Simulation summary

α-cristobalite SiO2(101) with 4.9 single silanols per nm², F atom (bonded to Si of the surface) of adsorbed atomic F, coverage 0.61 per nm²
functional: HSE06 ΔSCF on r2SCAN+rVV10 geometries
remark: not checked against measurements; at best metastable, as a reacted form is lower; a bond of the surface opens
F 1s binding energy minus that of F bonded to H in gaseous HF: -2.05 eV